Simulation summary

According to LAK on r²SCAN geometries, an O atom (bonded to 1 Ga and 3 Zn; 3.93 Å from the defect) at interstitial H (charge +1; as a hydroxyl; nearest metals Zn at 2.4 Å, In at 2.6 Å, In at 2.7 Å, Zn at 2.9 Å and Zn at 3.0 Å) in InGaZnO4 (amorphous, quench rate = 3 K/ps) (remark: such values missed their lab check; a learned potential made the glass) has a ¹⁷O quadrupole coupling constant (C_Q) of 1.70 MHz.